Calculations on Ti<sub>2</sub>N<sub>2</sub>O (110) (space group Cmc2<sub>1</sub>) (15.6 Å thick film) with MACE-MPA-0 (machine-learned potential) (remark: doubtful: the cells may differ in a second way, such as a distortion that only some of them made, so their differences needn't come from the stated change) yield an E<sub>surf</sub> of 0.24 J/m^2.
With r²SCAN+D3(BJ), we obtain for NaCl-type LiI (110) (4.3 Å thick film) (remark: doubtful: it includes the strain energy of another functional's geometry) an E<sub>surf</sub> of 0.24 J/m^2.
With DFT-PBE, we obtain for the (11-20) surface of RbKGeF6 (space group P3m1) (11.7 Å film) an E<sub>surf</sub> of 0.28 J/m^2.
With PBE+D3, we obtain for theta-Al<sub>2</sub>O<sub>3</sub> (100) (space group C2/m) (11.6 Å thick film) an E<sub>surf</sub> of 0.93 J/m^2. Measurements on Al2O3 (phase not stated) find a mean surface energy of 0.905 J/m² (face).
With DFT-PBE, we obtain for the (100) surface of SnSiO4 (space group C2) (10.0 Å film) an E<sub>surf</sub> of 1.29 J/m^2.
With SevenNet-l3i5 (machine-learned potential), we obtain for YFe<sub>2</sub>Si<sub>2</sub> (100) (space group I4/mmm) (7.8 Å thick film) an E<sub>surf</sub> of 1.88 J/m^2.
With DFT-PBE, we obtain for TlBiTe<sub>2</sub> (10-10) (space group R-3m) (5.3 Å thick film) an E<sub>surf</sub> of 0.23 J/m^2.
Calculations on Pb<sub>3</sub>C<sub>2</sub>Ge (11-20) (space group P3m1) (4.0 Å thick film) with DFT-PBE yield an E<sub>surf</sub> of 0.48 J/m^2.